Simulation summary

We ran DFT (PBEsol) on Ga7AlN8 (P-4m2) and found that its lowest optical phonon frequency at Γ (imaginary shown as negative) is 87.44 1/cm and its average high-frequency dielectric constant is 5.794.
We ran r2SCAN+rVV10 on HfSSe (P21/m) and found that its lowest optical phonon frequency at Γ (imaginary shown as negative) is 59.30 1/cm.
We ran MACE-MPA-0 (machine-learned potential) on GaAl2Sb3 (I-4m2) (+0.5% uniaxial strain along [001]) and found that its lowest optical phonon frequency at Γ (imaginary shown as negative) is 59.63 1/cm.
We ran PET-OMat-S (machine-learned potential) on Co4NiSi10 (I4/m) and found that its lowest optical phonon frequency at Γ (imaginary shown as negative) is 159.6 1/cm.
When CdHgTe2 (P3m1) (+1.5% equibiaxial strain in (0001), other strain components zero) is calculated with PET-MAD-S 1.6+D3(BJ) (machine-learned potential), the lowest optical phonon frequency at Γ (imaginary shown as negative) is 25.84 1/cm.
When L12 Pd3Au (Pm-3m) (-2% biaxial strain in the (110) plane) is calculated with DFT (PBE), the lowest optical phonon frequency at Γ (imaginary shown as negative) is 116.0 1/cm.
When rock-salt TiN (Fm-3m) (+0.75% biaxial strain in the (001) plane) is calculated with optB88-vdW, the lowest optical phonon frequency at Γ (imaginary shown as negative) is 483.8 1/cm.
When α-cristobalite SiO2 is calculated with DFT (LDA), the lowest optical phonon frequency at Γ (imaginary shown as negative) is 60.40 1/cm.
We ran DFT (PBEsol) on GaAlPSb (Pmm2) and found that its lowest optical phonon frequency at Γ (imaginary shown as negative) is 72.69 1/cm.
When NbO (Pm-3m) (+2% biaxial strain in the (001) plane, other dimensions held) is calculated with MACE-MPA-0 (machine-learned potential), the lowest optical phonon frequency at Γ (imaginary shown as negative) is 36.05 1/cm.
When PbAl2SnO6 (Imm2) is calculated with MACE-MPA-0+D3(BJ) (machine-learned potential), the lowest optical phonon frequency at Γ (imaginary shown as negative) is -86.35 1/cm.
We ran MACE-MPA-0 (machine-learned potential) on Ti3PtSi4 (Pm) and found that its lowest optical phonon frequency at Γ (imaginary shown as negative) is 69.55 1/cm.
We ran DFT (PBEsol) on W2C (Pbcn) (-1.6% uniaxial strain along [001]) and found that its lowest optical phonon frequency at Γ (imaginary shown as negative) is 107.3 1/cm.
When GeSi11 (Pmm2) (uniaxially strained by +2% along [010]) is calculated with DFT (PBEsol), the lowest optical phonon frequency at Γ (imaginary shown as negative) is 91.44 1/cm.
When PbSi4C5 (R3m) (-3.6% biaxial strain in the (0001) plane) is calculated with DFT (PBE), the lowest optical phonon frequency at Γ (imaginary shown as negative) is 71.07 1/cm.
When SnSi2 (I-4m2) (+1.6% equibiaxial strain in (110), other strain components zero) is calculated with DFT (LDA), the lowest optical phonon frequency at Γ (imaginary shown as negative) is 70.43 1/cm.